Simulation summary

CdAsP [I212121]; r2SCAN; density: 5.06 g/cm³; energy above competing phases: 30 meV/atom; cohesive energy: 2.59 eV/atom
TCP (Ca3(PO4)2) [R-3, rhombohedral]; r2SCAN; density: 3.48 g/cm³; cohesive energy: 5.87 eV/atom [experiment: Ca3(PO4)2 (phase not stated): density = 3.14 g/cm³ (given as specific gravity), cohesive energy = 7278 kJ/mol, or 5.8024 eV per atom (298 K, enthalpy of atomisation at 298.15 K)]
Sr2PdHg [P21/m, monoclinic]; r²SCAN+rVV10; density: 6.71 g/cm³; energy above competing phases: 4 meV/atom; cohesive energy: 2.84 eV/atom; states at Fermi level: 0.65 per eV per atom
Mg2Ga2Te5 [P-3m1, trigonal]; r²SCAN+rVV10; density: 5.14 g/cm³; energy above competing phases: 26 meV/atom; cohesive energy: 3.12 eV/atom
HoNiCu4 [Cmmm, orthorhombic]; r2SCAN; density: 9.43 g/cm³; energy above competing phases: 5 meV/atom; states at Fermi level: 0.48 per eV per atom
FeV(PO4)2F2 [P-1, triclinic]; r²SCAN+U; density: 3.33 g/cm³; energy above competing phases: 46 meV/atom
MgFeGe2O6 [C2/c, monoclinic]; r²SCAN+U; density: 4.79 g/cm³; energy above competing phases: 9 meV/atom
Pd2Au3In3 [Pbam, orthorhombic]; r²SCAN+rVV10; density: 13.41 g/cm³; energy above competing phases: 21 meV/atom; cohesive energy: 3.89 eV/atom; states at Fermi level: 0.29 per eV per atom
CdGa4As4S [Cm, monoclinic]; r2SCAN; density: 5.16 g/cm³; energy above competing phases: 23 meV/atom; cohesive energy: 3.18 eV/atom
LiSc3Rh4 [Im-3m]; r2SCAN; density: 7.39 g/cm³; cohesive energy: 5.27 eV/atom; states at Fermi level: 0.389 per eV per atom
BaCuAs [P63/mmc]; r2SCAN; density: 6.09 g/cm³; energy above competing phases: -41 meV/atom; cohesive energy: 3.84 eV/atom; states at Fermi level: 0.06 per eV per atom
La8PdAu4 [R-3m]; PBEsol; density: 7.96 g/cm³; energy above competing phases: 199 meV/atom; states at Fermi level: 1.09 per eV per atom